{"compound": "Fe2Si", "space_group": "P-3m1", "method": "DFT-LDA", "magnetic moment [μB per atom]": 0.71}
{"compound": "triclinic titanium vanadium molybdenum oxide (TiVMo2O8)", "space_group": "P-1", "method": "BLYP", "magnetic moment [μB per atom]": 0.07}